First-principles data

formula, symmetry, system, functional, remark, result
Cd5HgS3Se3, Cm, "biaxial ε∥ = +1%, (001) plane", GGA-PBEsol, -, directionally averaged hole effective mass (harmonic mean) 0.157 m0; ΔE vs. the undeformed cell 0.899 meV atom⁻¹; mean in-plane stress σ∥ (positive = tensile) 0.624 GPa
Sr3VMnO8, R3m, -, LDA+U, -, directionally averaged hole effective mass (harmonic mean) 3.182 m0; highest spin magnetic moment among all atomic sites 1.884 Bohr magnetons
potassium hexabromoselenate, Fm-3m, -, GGA-PBEsol, doubtful, directionally averaged hole effective mass (harmonic mean) 0.960 m0
Li5SbO5, C2/m, +3% uniaxial strain parallel to [001], GLLB-SC, doubtful, directionally averaged hole effective mass (harmonic mean) 1.773 m0
Na4Br3Cl, Pm-3m, -, GLLB-SC, -, directionally averaged hole effective mass (harmonic mean) 1.276 m0
VHf2NbO8, I-4, -, TPSS, doubtful, directionally averaged hole effective mass (harmonic mean) 3.794 m0
Ga2SeS, R3m, -, PBE+D3(BJ), -, directionally averaged hole effective mass (harmonic mean) 0.310 m0
Y3In2N5, R-3m, -, GGA-PBE, -, directionally averaged hole effective mass (harmonic mean) 0.440 m0